Pm2SnI2 (R-3m) by r²SCAN+rVV10 -> E_exf 12.3 meV/Å^2
TaTeSe4 (Cmc21) by optB86b-vdW -> E_exf 20.7 meV/Å^2
α-SnSe (Pnma) by r²SCAN+rVV10 -> E_exf 32.1 meV/Å^2, E_exf (no vdW term) 16.0 meV/Å^2
tetragonal BiOBr by r²SCAN+D4 -> E_exf 15.5 meV/Å^2